Simulation summary

vdW-DF gives Y8RuIrSe6 (Immm) (remark: doubtful: it includes the strain energy of another functional's geometry) a mixing enthalpy with respect to Cmmm Y4IrSe3 and Cmmm Y4RuSe3 of 1.293 meV/atom.